Calculated properties

[PBEsol] tetragonal (P42/nmc) Hf0.75Zr0.25O2 with La on 6.25% of the cation sites and compensating vacancies on 1.56% of the O sites, stress-free, one quasi-random Hf23Zr7La2O63 cell (remark: not checked against measurements; the tetragonal cell is distorted, and is tetragonal only on average; the cell is held, and may deform if free): mean electronic dielectric constant = 5.22